Computed values

crystal  symmetry  functional  remark  formation energy [eV/atom]
tetragonal InN2Y  P-4m2  PET-OMat-S+D3(BJ) (machine-learned potential)  -  -0.8
trigonal HfMoSi  P3m1  r²SCAN  -  -0.1
trigonal Al3CuNi  P3m1  RPBE  doubtful: it includes the strain energy of another functional's geometry  -0.4
tetragonal GaSe2Tl  I4/mcm  r²SCAN  -  -0.7
tetragonal Ge2HfNb  P4/mmm  GGA-PBE  -  -0.3
hexagonal AlCTiW  P63mc  WC  -  -0.5
tetragonal CuTaW2  P4mm  r²SCAN  -  0.2
hexagonal AgAu2Sn  P-6m2  MS2  doubtful: it includes the strain energy of another functional's geometry  0.0
tetragonal AlGa2P3  I-4m2  r²SCAN+D3(BJ)  -  -0.6
NbSiC2  P3m1  r²SCAN  -  0.0
CaCP2  R-3m  GGA-PBEsol  -  0.0
TiSe2  I41/amd  LDA  doubtful: it includes the strain energy of another functional's geometry  -0.9
orthorhombic Mo2NbTa  Cmm2  LDA  doubtful: it includes the strain energy of another functional's geometry  -0.1
rhombohedral AlN2Sc  R3m  GGA-PBEsol  -  -1.5
tetragonal CuNiSn  I4mm  MACE-MPA-0 (machine-learned potential)  -  0.0
orthorhombic LaRu4Si4Y  Cmmm  PET-OMAD-S (machine-learned potential)  -  -0.9